Formula; Symmetry; System; Functional; Remark; Result
Nb₄AlGeC₂; P6̄m2; Bi_Ge, 25% Bi substitution; DFT-HSE06; -; electronic DOS in a window of about ±0.4 eV centered on the Fermi energy 0.323 states/eV per atom
FrCdP; P4/nmm; (100) surface plane, film 9.0 angstroms in thickness; N12-SX; -; electron affinity 2.17 eV
Li₂TlI₃; P4̄m2; -; HISS; -; "orientationally averaged effective hole mass (harmonic average) 0.828 m_0; VRH shear modulus G 5.86 GPa; aggregate Young's modulus Y (VRH) 15.80 GPa; elastic constant C11 30.41 GPa; elastic constant C12 8.07 GPa; elastic constant C13 12.68 GPa"
HfPdSb; Pnma; (010) surface plane, film 4.4 angstroms in thickness; DFT-PBEsol; -; electron work function 4.26 eV
KRbSn₂SO₂; C2/m; -; DFT-r2SCAN; doubtful: the cell and its end members may not have kept one structure; enthalpy of mixing ΔH_mix from the R3̄m end members KRbSn₂O₃ and KRbSn₂S₃ 16.00 meV atom⁻¹
BaPd₂Zn₂; Fmmm; -; DFT-HSE06; -; electronic DOS in a window of about ±0.4 eV centered on the Fermi energy 0.306 states/eV per atom
Co₄ZnGa₃; R3̄m; -; DFT-PBEsol; -; electronic DOS in a window of about ±0.2 eV centered on the Fermi energy 0.339 states/eV per atom
BaAgGaGe₂; I4̄m2; Zn_Ga, 1 of 5 replaced; BEEF-vdW; -; electronic DOS in a window of about ±0.4 eV centered on the Fermi energy 0.317 states/eV per atom
Al6PAsSb4; P1; neutral Al-on-P antisite, 48-atom cell, from the pure elements; DFT-HSE06; doubtful: it includes the strain energy of another functional's geometry; formation energy E_f 3.43 eV
Ba2CaB2Se6; C2/m; -; DFT-HSE06; -; theoretical bandgap 2.61 eV
LiSrAs; Pnma; (010) surface, 9.0 Å film; DFT-PBEsol; -; surface energy 0.76 J/m2
SrZnBiF; P4/nmm; -; DFT-HSE06; -; theoretical bandgap 0.46 eV
D03 Fe₃Ga; -; Mo_Ga, 1 of 8 replaced; PET-OMat-S (machine-learned potential); -; substitutional energy 0.56 eV
Zr3Ir2NiZn2Ga; Cm; Hf substituting for Zr (site 1 of 2), 1 in 9; DFT-HSE06; -; electronic DOS in a window of about ±0.4 eV centered on the Fermi energy 0.502 states/eV per atom
Mg₂YIn₃; Cmmm; (100) surface plane, film 9.0 angstroms in thickness; DFT-r2SCAN; -; surface energy 0.85 J/m2
hafnium disulfide; R3̄m; atomically thin sheet, 1 monolayer; G0W0+BSE; -; E_b^exc of the direct-exciton ground state 0.673 eV